crystal & symmetry & system & method & vacuum work function [eV] & measured \\
\hline
titanium indium nitride (Ti$_{2}$InN) & R$\bar{3}$m, No. 166 & (10$\bar{1}$4) face & DFT (r2SCAN) & 3.7 & - \\
Na4Pd2O & P4/nmm & (001) surface & DFT (r2SCAN) & 2.3 & - \\
chromium vanadium nitride (CrV$_{3}$N$_{4}$) & P$\bar{6}$m2, No. 187 & (11$\bar{2}$0) face, non-spin-polarized & DFT (r2SCAN) & 4.8 & - \\
nickel beryllium silicide (Ni$_{2}$BeSi$_{2}$) & P$\bar{3}$m1, No. 164 & (10$\bar{1}$0) face, non-spin-polarized & DFT (r2SCAN) & 4.7 & - \\
CaZn$_{10}$In intermetallic & I4$_{1}$/amd, No. 141 & (210) face & DFT (r2SCAN) & 4.1 & - \\
MnIn intermetallic & P4/mmm, No. 123 & (201) face & DFT (r2SCAN) & 4.1 & - \\
Gd$_{2}$Ir$_{3}$Zn intermetallic & R$\bar{3}$m, No. 166 & (0001) face & DFT (r2SCAN) & 3.0 & - \\
iridium platinum beryllium silicide (Ir$_{2}$Pt$_{6}$BeSi$_{3}$) & Cmmm, No. 65 & (021) face & DFT (r2SCAN) & 5.1 & - \\
VO2 & Pbcn & (110) surface & DFT (r2SCAN) & 5.6 & VO2 (P21/c): work function = 4.81 eV \\
zirconium nitride (Zr$_{2}$N) & P4$_{2}$/mnm, No. 136 & (201) face & DFT (r2SCAN) & 3.0 & - \\
CaBi3O6 & R-3 & (11-20) surface & DFT (r2SCAN) & 4.3 & - \\
lithium hafnium cadmium boride (LiHfCdB$_{3}$) & P$\bar{3}$m1, No. 164 & (0001) face & DFT (r2SCAN) & 3.8 & - \\
Ca3Y3Bi2Se4 & P-3m1 & (01-14) surface & r2SCAN+rVV10 & 2.9 & - \\
Fe$_{5}$SiB$_{2}$ & I4/mcm, No. 140 & (001) face & DFT (r2SCAN) & 4.7 & - \\
Al3Si2 & R-3m & (01-18) surface & DFT (r2SCAN) & 4.1 & - \\
Ir2Si & Fm-3m & (331) surface & DFT (r2SCAN) & 5.1 & - \\
Mg$_{3}$Rh$_{4}$Al intermetallic & Im$\bar{3}$m, No. 229 & (211) face & DFT (r2SCAN) & 4.2 & - \\
molybdenum technetium boride (MoTcB$_{4}$) & Pmmn, No. 59 & (012) face & DFT (r2SCAN) & 4.7 & - \\
LiScPt intermetallic & Cmcm, No. 63 & (110) face & r2SCAN+rVV10 & 2.8 & - \\
ZrPd$_{2}$Be$_{3}$ intermetallic & P6/mmm, No. 191 & (21$\bar{3}$2) face & r2SCAN+rVV10 & 4.2 & - \\
MgPdSn intermetallic & R$\bar{3}$m, No. 166 & (10$\bar{1}$1) face & DFT (r2SCAN) & 3.9 & - \\
AgCd$_{3}$ intermetallic & P6$_{3}$/mmc, No. 194 & (30$\bar{3}$1) face & DFT (r2SCAN) & 4.2 & - \\
yttrium cobalt carbide (YCoC) & P4/mmm, No. 123 & (100) face & DFT (r2SCAN) & 3.6 & - \\
Mg5Ga3 & I4/mcm & (411) surface & DFT (r2SCAN) & 3.7 & - \\
RhGa$_{6}$ intermetallic & C2/c, No. 15 & (111) face & DFT (r2SCAN) & 4.3 & - \\
WBe2 & I4/mmm & (103) surface & DFT (r2SCAN) & 5.1 & - \\
zinc aluminum silicide (ZnAl$_{6}$Si$_{2}$) & C2/m, No. 12 & (100) face & r2SCAN+rVV10 & 4.1 & - \\
lead uranium oxide (PbU$_{2}$O$_{2}$) & I4/mmm, No. 139 & (103) face & DFT (r2SCAN) & 3.3 & - \\
tantalum oxide (Ta$_{6}$O) & C2/m, No. 12 & (131) face & DFT (r2SCAN) & 4.4 & - \\
lithium rhodium silicide (Li$_{2}$Rh$_{3}$Si$_{5}$) & Ibam, No. 72 & (011) face & DFT (r2SCAN) & 4.6 & - \\
Os2TiAl & P4/mmm & (201) surface & DFT (r2SCAN) & 4.0 & - \\
rocksalt platinum carbide & - & (110) face & DFT (r2SCAN) & 5.3 & - \\